Computed values

Hg1 Li2 Te2 (I4/mmm, #139); GGA-PBEsol; extinction coefficient at 193 nm 2.028